Task: estimate the DFT-PBEsol result for a substitutional C impurity at the B site (site 1 of 4) in lutetium ruthenium boride (LuRuB<sub>4</sub>) [Pbam] (doped with 6.25% carbon).
Answer: density of states within about 0.4 eV of the Fermi level 0.237 states/eV per atom

Task: estimate the PW91 result for CaAg intermetallic [P4/mmm].
Answer: density of states within about 0.4 eV of the Fermi level 0.685 states/eV per atom

Task: estimate the DFT-PBE result for a substitutional Pb impurity at the Zr site (site 3 of 3) in zirconium titanium nitride (Zr<sub>2</sub>TiN<sub>3</sub>) [P2/m] (1 out of 8).
Answer: density of states within about 0.4 eV of the Fermi level 0.375 states/eV per atom

Q: What does LAK give for a neutral C vacancy (next to 1 Mo and 3 Si) in HfMoSi2C4 [P3m1] (32-atom cell) (remark: doubtful)?
A: The density of states within about 0.4 eV of the Fermi level is 0.171 states/eV per atom.

Q: What does DFT-PBEsol give for zirconium titanium silicide (ZrTiSi<sub>4</sub>) [Amm2]?
A: The density of states within about 0.4 eV of the Fermi level is 0.271 states/eV per atom.

Task: estimate the DFT-PBE result for Pb substituting for Pd in PdNiTe2Se2 [P2/m] (1 in 4).
Answer: density of states within about 0.4 eV of the Fermi level 0.552 states/eV per atom

Q: What does DFT-r2SCAN give for neutral Ti on the Nb site in TiNbCN [P4/mmm] (supercell of 32 atoms)?
A: The density of states within about 0.4 eV of the Fermi level is 0.367 states/eV per atom.

Q: What does DFT (LDA) give for a substitutional Ag impurity at the Fe site in MnFePtNi intermetallic [P4mm] (1 out of 8)?
A: The density of states within about 0.4 eV of the Fermi level is 0.997 states/eV per atom, the spin polarisation near the Fermi level is -3.19 %, the net spin moment of the cell is 3.765 μB and the largest spin moment on one atom is 2.901 μB.

Task: estimate the rev-vdW-DF2 result for a substitutional Cr impurity at the Mo site (site 3 of 3) in Mo<sub>3</sub>VS<sub>7</sub>Se [P3m1] (doped with 16.7% chromium).
Answer: density of states within about 0.4 eV of the Fermi level 0.218 states/eV per atom, spin polarisation near the Fermi level -12.25 %, net spin moment of the cell 1.409 μB and largest spin moment on one atom 0.659 μB

Task: estimate the DFT-r2SCAN result for Hf<sub>2</sub>Pd intermetallic [I4/mmm] (remark: doubtful).
Answer: density of states within about 0.4 eV of the Fermi level 0.624 states/eV per atom

Q: What does DFT-PBEsol give for a substitutional Au impurity at the Co site (next to 2 Co, 2 Pt and 6 Si) in cobalt platinum palladium silicide (Co<sub>2</sub>PtPdSi<sub>4</sub>) [Pm] (1 out of 8)?
A: The density of states within about 0.4 eV of the Fermi level is 0.269 states/eV per atom.

Q: What does DFT-r2SCAN give for PbGe<sub>2</sub>Si<sub>3</sub>C<sub>3</sub>Sn<sub>3</sub> [Cm]?
A: The density of states within about 0.4 eV of the Fermi level is 0.210 states/eV per atom.

Q: What does rev-vdW-DF2 give for Si<sub>2</sub>GeC [P-4m2]?
A: The density of states within about 0.4 eV of the Fermi level is 0.147 states/eV per atom.

Task: estimate the rSCAN result for face-centered cubic Al.
Answer: density of states within about 0.4 eV of the Fermi level 0.372 states/eV per atom

Q: What does DFT-r2SCAN give for W3Mo [Cmmm]?
A: The density of states within about 0.4 eV of the Fermi level is 0.466 states/eV per atom.

Task: estimate the DFT-PBE result for a neutral Ta self-interstitial in alpha-Ta<sub>2</sub>C (supercell of 27 atoms).
Answer: density of states within about 0.4 eV of the Fermi level 0.323 states/eV per atom

Task: estimate the DFT-r2SCAN result for a neutral Cu-site vacancy in Hf<sub>2</sub>CoCu intermetallic [P4/mmm] (supercell of 32 atoms).
Answer: density of states within about 0.4 eV of the Fermi level 0.827 states/eV per atom

Q: What does DFT-r2SCAN give for Rh4SrBaGe4 [C2/m, #12]?
A: The density of states within about 0.4 eV of the Fermi level is 0.308 states/eV per atom.

Q: What does DFT-PBEsol give for manganese rhenium antimonide (MnReSb<sub>8</sub>) [P1]?
A: The density of states within about 0.4 eV of the Fermi level is 0.506 states/eV per atom, the spin polarisation near the Fermi level is -11.86 % and the largest spin moment on one atom is 1.797 μB.

Task: estimate the DFT-PBE result for magnesium cadmium oxide (MgCd<sub>3</sub>O<sub>4</sub>) [Pm-3m].
Answer: density of states within about 0.4 eV of the Fermi level 0.025 states/eV per atom

Task: estimate the optB88-vdW result for neutral N at an interstitial site in Nb<sub>2</sub>InC MAX phase (supercell of 32 atoms).
Answer: density of states within about 0.4 eV of the Fermi level 0.492 states/eV per atom

Q: What does PBE+D3(BJ) give for a neutral Te vacancy (next to 3 Nb) in NbWSe2Te2 [P3m1] (24-atom cell) (remark: doubtful)?
A: The density of states within about 0.4 eV of the Fermi level is 0.269 states/eV per atom.

Q: What does DFT-r2SCAN give for titanium niobium nitride (Ti<sub>4</sub>NbN<sub>5</sub>) [C2/m]?
A: The density of states within about 0.4 eV of the Fermi level is 0.427 states/eV per atom.

Task: estimate the DFT-PBE result for a substitutional O impurity at the N site in zirconium nitride (Zr<sub>3</sub>N<sub>2</sub>) [R-3c] (1 out of 12).
Answer: density of states within about 0.4 eV of the Fermi level 0.451 states/eV per atom

Q: What does PBE+D3(BJ) give for TiMoS2Se2 [P-6m2]?
A: The density of states within about 0.4 eV of the Fermi level is 0.388 states/eV per atom.

Q: What does DFT-PBE give for a substitutional Ga impurity at the Au site in Mg<sub>3</sub>Au intermetallic [P6<sub>3</sub>/mmc] (1 out of 8)?
A: The density of states within about 0.4 eV of the Fermi level is 0.282 states/eV per atom.

Task: estimate the DFT-r2SCAN result for Zr8CN7 [P-1].
Answer: density of states within about 0.4 eV of the Fermi level 0.302 states/eV per atom

Q: What does DFT (LDA) give for a neutral O-site vacancy (site 3 of 3) in tungsten titanium oxide (WTi<sub>3</sub>O<sub>8</sub>) [Cmmm] (supercell of 24 atoms) (remark: doubtful)?
A: The density of states within about 0.4 eV of the Fermi level is 0.424 states/eV per atom.

Q: What does DFT-PBEsol give for WCoIr [Imma]?
A: The density of states within about 0.4 eV of the Fermi level is 1.255 states/eV per atom, the spin polarisation near the Fermi level is -24.15 % and the largest spin moment on one atom is 0.829 μB.

Task: estimate the DFT (LDA) result for Hf2Zr2TiN5 [R3m].
Answer: density of states within about 0.4 eV of the Fermi level 0.327 states/eV per atom

Q: What does DFT-r2SCAN give for lanthanum cobalt germanide (LaCo<sub>2</sub>Ge<sub>2</sub>) [I4/mmm]?
A: The density of states within about 0.4 eV of the Fermi level is 0.780 states/eV per atom.

Task: estimate the optB88-vdW result for N substituting for O (site 1 of 8) in MoCr3O8 [Pm] (12.5% N).
Answer: density of states within about 0.4 eV of the Fermi level 0.337 states/eV per atom, spin polarisation near the Fermi level 57.65 %, net spin moment of the cell 6.631 μB and largest spin moment on one atom 2.396 μB